Simulation summary

Crystal; Space group; Method; Result
MoTl2O4; C2, monoclinic; r2SCAN; "electron eff. mass (15° off the (100) normal) 1.4 m0; effective mass of electrons at an angle of 15° to the crystallographic c axis 3.8 m0; effective electron mass in the b direction 6.4 m0"
CdTlKCl6; P312, trigonal; r²SCAN+rVV10; "me* in the ab plane 1.0 m0; electron effective mass me* along the c direction 0.89 m0"
Fe8Ba8O21; P1, triclinic; r²SCAN+U; "electron mass 10° off the a-axis 1.6 m0; conduction-band effective mass 13° off the ac-plane normal 8.5 m0"
HgNa3As; P2_1/m, monoclinic; r²SCAN+rVV10; "effective electron mass in the b direction 0.13 m0; electron effective mass perpendicular to the bc plane 0.17 m0; electron effective mass me* along the c direction 0.30 m0"
C5H6AgN3O2; Fdd2, orthorhombic; r²SCAN+rVV10; "electron effective mass me* along the a direction 2.3 m0; electron effective mass me* along the c direction 4.4 m0"
C12H11N2O8V; P2_1/m, monoclinic; r²SCAN+rVV10; "effective electron mass in the b direction 1.7 m0; electron effective mass me* along the a direction 3.0 m0"
Sn3Ca2O8; P6_3mc, hexagonal; r2SCAN; "me* in the ab plane 0.33 m0; electron effective mass me* along the c direction 0.48 m0"
CoK2Si3O8; P1, triclinic; r²SCAN+U; "me* at 11° from [11−1] 0.48 m0; electron eff. mass (20° off the (100) normal) 0.49 m0; me* at 19° from [011] 0.50 m0"
C18H20Cd2N10O12; P-1, triclinic; r²SCAN+rVV10; electron effective mass along [110] 22 m0
Pb2Cs2BrCl5; Amm2, orthorhombic; r²SCAN+rVV10; "electron effective mass me* along the a direction 0.13 m0; effective electron mass in the b direction 0.89 m0; electron effective mass me* along the c direction 1.1 m0"
Na2PSe2S; C2/m, monoclinic; r²SCAN+rVV10; "electron effective mass along [101] 0.45 m0; effective electron mass in the b direction 0.47 m0; me* at 6° from [10−1] 2.0 m0"
SnAu2BaSe4; C222_1, orthorhombic; r²SCAN+rVV10; "electron effective mass me* along the a direction 0.43 m0; electron effective mass me* along the c direction 0.44 m0; effective electron mass in the b direction 0.66 m0"
NbTl2CsF8; P2/m, monoclinic; r2SCAN; "effective electron mass in the b direction 22 m0; electron mass 3° off the a-axis 24 m0; electron effective mass at 3° from c* 37 m0"
DyLiP4O12; C2/c, monoclinic; r2SCAN; "electron eff. mass (12° off the (100) normal) 0.51 m0; effective electron mass in the b direction 0.53 m0; effective mass of electrons at an angle of 12° to the crystallographic c axis 0.57 m0"
MnNd2BaS5; I4/mcm, tetragonal; r2SCAN; "me* in the ab plane 0.41 m0; electron effective mass me* along the c direction 1.2 m0"
Ruddlesden-Popper ZrSr2O4; I4/mmm, tetragonal; r2SCAN; "me* in the ab plane 0.38 m0; electron effective mass me* along the c direction 44 m0"
CdLiPO4; Pna2_1, orthorhombic; r2SCAN; "electron effective mass me* along the c direction 0.43 m0; electron effective mass me* along the a direction 0.43 m0; effective electron mass in the b direction 0.58 m0"
C17H16O; P2_1, monoclinic; r²SCAN+rVV10; "effective electron mass in the b direction 2.2 m0; electron mass 2° off the a-axis 2.5 m0; electron effective mass at 2° from c* 16 m0"
VCuCs2Se4; Fddd, orthorhombic; r²SCAN+rVV10; "electron effective mass me* along the a direction 1.7 m0; electron effective mass me* along the c direction 4.4 m0; effective electron mass in the b direction 4.9 m0"
Rb3Pb2Br5Cl2; I4/mmm; r²SCAN+rVV10; "me* in the ab plane 0.21 m0; electron effective mass me* along the c direction 25 m0"
Nd10S19; P4_2/n, tetragonal; r2SCAN; "me* in the ab plane 0.34 m0; electron effective mass me* along the c direction 0.65 m0"
ZnMo8O10; I41; r²SCAN+U; "me* in the ab plane 4.5 m0; electron effective mass me* along the c direction 49 m0"
Pt3Sr2O8; R-3m, rhombohedral; r2SCAN; "me* in the ab plane 2.3 m0; electron effective mass me* along the c direction 2.0 m0"
ReK3S4; Cmc2_1, orthorhombic; r²SCAN+rVV10; "electron effective mass me* along the a direction 1.6 m0; effective electron mass in the b direction 1.7 m0; electron effective mass me* along the c direction 2.0 m0"